DFT results

When the Cl(O) defect (next to 4 Ti) in ordered Hf1.5Ti1.5N2O3 (space group #38) (dopant: Cl, 16.7%) is calculated with r2SCAN meta-GGA (remark: doubtful), the largest spin moment on one atom is 0.615 μB.

We ran GGA-PBEsol on Mg3SbAsP4 (space group #215) and found that its volume is 24 Å³ per atom.

We ran GFN1-xTB (tight binding) on ordered In0.1Ga0.1Al0.8P (space group #6) and found that its shear modulus (Hill average) is 31.77 GPa, its Young's modulus (Hill average) is 82.71 GPa, its highest zone-centre vibration of the computed cell is 403.1 cm⁻¹, its energy of mixing from GaAl4P5 and InAl4P5 in the R3m structure is -7.502 meV/atom, its Poisson's ratio (Hill average) is 0.302 and its Vickers hardness (empirical estimate) is 4.797 GPa.

When the Hf(i)^{0} defect in ordered Hf0.75Zr0.25O2 (space group #111) (24-atom host supercell, chemical potentials taken from the elemental phases) is calculated with DFT-LDA (remark: doubtful: it includes the strain energy of another functional's geometry), the formation energy is 2.4 eV.

We ran GGA-PBEsol on Mn substituting for W in W (space group Im-3m) (1 in 32) and found that its lattice constant a is 3.146 Å, its mean distance from the doped site to its 8 nearest neighbours is 2.708 Å and its change in volume per atom is -0.719 %.

When a sheet of Sn2Ge2S4TeSe3 is calculated with rev-vdW-DF2 (remark: doubtful: it includes the strain energy of another functional's geometry), the formation energy is -0.2 eV per atom.

When Ta4CP3 (space group #221) is calculated with PET-OMat-S (machine-learned potential), the volume is 15 Å³ per atom.

We ran LAK on a (100) film of Al2O3 (about 12 Å thick) and found that its electron affinity is 2.0 eV.

We ran PBE+D3 on the C(N) defect (next to 1 Ge and 3 Zn) in zinc germanium dinitride (space group #160) (-0.8% biaxial strain in the (0001) plane (indexed on the ordered cell), 1 in 14) (remark: doubtful: it includes the strain energy of another functional's geometry) and found that its substitution energy is 3.2 eV.

We ran GGA-PBE on Ag3Zn (space group Pm-3m) and found that its volume is 17 Å³ per atom.

When HfNI (space group R-3m) is calculated with LDA (VWN), the calculated smallest direct gap is 2.078 eV.

We ran r2SCAN meta-GGA on MoVN2(10-10) surface (space group #194) (thickness t = 7.3 Å) (remark: doubtful: it includes the strain energy of another functional's geometry) and found that its surface energy is 2.8 J/m².